Calculations on AgCd2AlS4 (space group Pmn21) (+1% biaxial strain in the (001) plane) with PBEsol yield a length of lattice vector a of 8.127 Å, a b of 6.936 Å, a unit-cell edge length c of 6.516 Å, a theoretical density of 4.412 g/cm3, an average nearest-neighbor distance ⟨d_NN⟩ of 2.362 Å and a minimum first-shell coordination distance d_min of S of 2.262 Å.